At the r2SCAN on r2SCAN+rVV10 geometries level, an O atom (bonded to C, and to 3 Ta of the surface; one of 4 alike) of intact adsorbed Mo(CO)6 on uncovered (110) face of tantalum (coverage 0.81 per nm²) shows an atoms-in-molecules (AIM) charge on O in the ground state of -1.21 e, a final-state partial charge on O from Bader analysis, including the charge of the core hole of -0.78 e and an increase in the adsorbate's Bader electron population with the core hole (an overestimate of the charge transfer) of 0.73.
According to r2SCAN+rVV10, the reaction Se-Se + H2 → Se-H + H-Se of one molecule with one Se-Se bond in As2Se3 glass (at one 2.37 Å bond picked for a low product, with the attacked Se bonded to 1 Se and 1 As, and the leaving Se to 1 Se and 1 As at an angle of 97° to the bond) (remark: not checked against measurements; a learned potential made the glass) has a pre-reaction complex (PRC) formation energy from the free gas molecule and the empty glass host of 0.21 eV.
According to PBEsol on r2SCAN geometries, Be migration by the vacancy mechanism in Zr in P63/mmc (on Zr's site, paired with a vacancy of Zr) (remark: the same calculation in r2SCAN missed its lab check on differences between solutes) has an Ea for diffusion, equilibrium cv of 3.17 eV and an activation energy of diffusion at a fixed vacancy concentration of 0.99 eV.
According to r2SCAN-D4//ωB97X-D3(BJ), the gas-phase insertion TaH3Cp2 + SiH2 → TaH2(SiH3)Cp2 (remark: the same calculation in ωB97M-V missed its lab check on activation energies) has an enthalpy of activation at 298 K (singlet pathway, from separated reactants) of -129.3 kJ mol⁻¹.
At the LC-ωPBE-D3(BJ)/SMD//B3LYP-D4 with no outer waters level, the aqueous equilibrium [WO2(C6H4O2)(OH)(H2O)]⁻ + C6H6O2 ⇌ [WO(C6H4O2)2(OH)]⁻ + 2 H2O (ligand, in any protonation state: catecholate) (remark: not checked against measurements, and ωB97M-V/SMD's mean absolute error on binding constants is 9.3 log units) shows a log Keq at 25 °C of 1.1.
At the r2SCAN+rVV10 level, a Ga atom (bonded to 3 C, and to O of the surface) of intact adsorbed GaMe3 on β-Si3N4(0001) slab terminated by 6.0 OH and 6.0 NH per square nanometer of surface (coverage 0.67 per nm²) (remark: the surface is metastable, as it has a lower form) shows a smallest bonded Ga–C distance of 1.97 Å, a largest bond length d(Ga–C) of 1.98 Å, a length of the Ga-O bond to the substrate of 2.20 Å and a vertical offset Δz from the highest non-H atom of the pre-adsorption surface of 2.1 Å.
At the r2SCAN on HSE06 geometries level, a hydrogen–nitrogen defect pair (H_i–N_O) in o-HfO2 in Pca21, No. 29 (charge -1, spin 1/2, on the O site with 3 Hf at a mean 2.10 Å, about C1 symmetry, nucleus: H with 1 N at 1.02 Å and 2 Hf at 2.37 to 2.41 Å, part of the defect, 2.76 Å from the atom with the most spin) (remark: this charge is never the stable one; the electron may be partly the host's own) shows a ¹H isotropic hyperfine coupling constant of 1.49 MHz, an electron–nuclear dipolar coupling A_dip of ¹H (A∥ = A_iso + 2A_dip) of 1.33 MHz and a site spin magnetisation (Voronoi-cell integration) of 0.005 electrons.
At the hybrid DFT (HSE06) level, a near-interface V_Ga at Al2SiO5/GaN(0001) (3.5 Å into the GaN from interface 1, the Ga face, (0001), of GaN against Al2SiO5, at a site bonded to 4 N) (remark: one site in one model; a metastable level; includes a wider rearrangement of the stack; this method missed its lab check) shows an ε(+1/0) − E_VBM, GaN of 2.31 eV, an E_CBM(GaN) − ε(+1/0) of 0.90 eV, a Fermi level above the amorphous Al2SiO5 VBM at which charge states +1 and 0 have equal formation energy of 3.10 eV and a trap depth below the conduction band of amorphous Al2SiO5, +1/0 transition of 2.62 eV.
At the binary-encounter-Bethe (BEB) theory on G0W0 levels//ωB97X-D3(BJ) level, gaseous Ni(CO)2(SMe2) (name: dicarbonyl(dimethyl sulfide)nickel) (remark: not checked against measurements) shows a rate coefficient for ionization by electron impact (Maxwell–Boltzmann distribution, k_BT_e = 2 eV) of 9.5e-16 m³/s, a rate coefficient for ionization by electron impact (Maxwell–Boltzmann distribution, k_BT_e = 3 eV) of 5.3e-15 m³/s, a rate coefficient for ionization by electron impact (Maxwell–Boltzmann distribution, k_BT_e = 5 eV) of 2.8e-14 m³/s and a rate coefficient for ionization by electron impact (Maxwell–Boltzmann distribution, k_BT_e = 10 eV) of 1.4e-13 m³/s.
At the LAK on r2SCAN geometries level, cubic SrTiO3 (Pm-3m) with Mo on 12.5% of the Ti sites (2.1×10²¹ cm⁻³) (periodic array of neutral dopants, at the undoped r2SCAN lattice, no spin-orbit coupling) (remark: not checked against measurements; its carriers are neither clearly free nor bound) shows a band center of the minority-spin Mo d impurity band in the conduction band relative to E_VBM of 4.89 eV, a bottom of the minority-spin Mo d level in the conduction band above the valence band edge of 4.25 eV, an upper edge of the minority-spin molybdenum d level in the conduction band above the valence-band maximum of 5.35 eV, an occupation of the minority-spin Mo d state in the CB of 0.0 % and a Mo-projected weight of the minority-spin Mo d level within the conduction band of 28 %.
At the HSE06 ΔSCF on r2SCAN+rVV10 geometries level, an N atom (in C12H31GaN3; bonded to 2 C and Ga; accepting an H bond from O) of reacted Ga(NEt2)3 (turned into C12H31GaN3 (with H from the slab, on O)) on (101) surface of α-cristobalite SiO2 with a single-silanol density of 4.9 nm⁻² (coverage 0.61 per nm²) (remark: its lab check passed, but had no case like this; other products may be lower) shows a N 1s core-level binding energy (CLBE, from the surface's pre-adsorption vacuum level, aligned to one measured peak) of 403.71 eV.
According to ωB97X-D3(BJ), gas-phase ligand exchange between NbH2F3 and SiH4 to form NbH3F2 and SiH3F has a distance between the newly bonded Nb and H atoms in the first product of 1.71 Å, a Nb–H Mayer bond order in the first product (new bond) of 0.95, a q_Hirshfeld(Nb) in product 1 of 0.81 e, a length of the newly formed Si–F bond in the second product of 1.61 Å, a Mayer bond order (MBO) of the newly formed Si–F bond in the second product of 1.06 and a Si Hirshfeld charge (product 2) of 0.43 e.